PBEsol predicts that InKO2 (space group P6_3/mmc, hexagonal) has a conduction-band effective mass of 0.31 m₀.